{"formula": "CuPt₂S₄", "sg": "P2/m", "xc": "r2SCAN", "slope of Eg(T) at T = 300 K [meV/K]": -0.15, "zero-point renormalisation (ZPR) of Eg [meV]": -39, "band gap renormalization at 300 K [meV]": -62, "change in band gap from 0 to 300 K [meV]": -23, "average electronic dielectric constant": 17.00}
{"formula": "MgCdSn₂P₄", "sg": "I4̄", "case": "hole carriers", "xc": "r2SCAN with spin–orbit coupling", "peak relaxation-time-normalized power factor at 300 K [×10¹⁰ W/(m K² s)]": 16, "peak relaxation-time-normalized power factor at 600 K [×10¹⁰ W/(m K² s)]": 46, "peak relaxation-time-normalized power factor at 900 K [×10¹⁰ W/(m K² s)]": 74}
{"formula": "K₂PbP₄O₁₂", "sg": "I4̄", "xc": "r2SCAN", "vibrational free energy at 50 K [meV per atom]": 87, "vibrational free energy at 100 K [meV per atom]": 84, "vibrational free energy at 200 K [meV per atom]": 73, "vibrational free energy at 298 K [meV per atom]": 55, "vibrational free energy at 600 K [meV per atom]": -32, "vibrational free energy at 1000 K [meV per atom]": -199}
{"formula": "Y₂GeTaN₅", "sg": "Cmc2₁", "xc": "r2SCAN", "formation energy [eV atom⁻¹]": -1.31}